Calculated properties

Within PBE, ZrAlC₂(110) surface (space group P4/mmm) (film thickness 11.4 Å) (remark: doubtful: it includes the strain energy of another functional's geometry) is found to have a specific surface energy of 1.06 J m-2.
SiO₂(100) surface (space group Pna2₁) (film thickness 12.7 Å) was studied in non-SCC DFTB (tight binding), where its specific surface energy equals 1.09 J m-2. Measurements on SiO2 (phase not stated) find a mean surface energy of 0.3 J/m².
Within LDA, B₆N₃AsP₂(101̄0) surface (space group P31m) (film thickness 8.7 Å) is found to have a specific surface energy of 0.03 J m-2.
Within revPBE+D3, the (100) surface of Ga2PAs (space group Pmn21) (5.9 Å film) (remark: doubtful: it includes the strain energy of another functional's geometry) is found to have a specific surface energy of 0.97 J m-2.
Within PBE+D3(BJ), hexagonal GeO₂(0001) surface (film thickness 5.6 Å) (remark: doubtful: it includes the strain energy of another functional's geometry) is found to have a specific surface energy of 1.79 J m-2.
Within EAM (force field), W₃Mo(0001) surface (space group R3̄m) (film thickness 4.6 Å) is found to have a specific surface energy of 3.20 J m-2.
Within PET-MAD-S 1.6+D3(BJ) (machine-learned potential), CaF₂(010) surface (space group Pnma) (film thickness 3.6 Å) is found to have a specific surface energy of 0.60 J m-2. In experiments on CaF2 (Fm-3m), the surface energy is 0.45 J/m² (298 K).
RuB₂(100) surface (space group Pmmn) (film thickness 8.6 Å) was studied in BLYP (remark: doubtful: it includes the strain energy of another functional's geometry), where its specific surface energy equals 1.88 J m-2.